Within HSE06-D3(BJ) on r2SCAN+rVV10 geometries, a lone C atom on a substrate-free monolayer of hexagonal BN with one vacant B site (remark: r2SCAN+rVV10 missed the one such barrier measured; partly strain, at r2SCAN+rVV10's lattice constant) is found to have an E$_{TS}$ for crossing the sheet vs an adatom on the pristine sheet of -12.77 eV.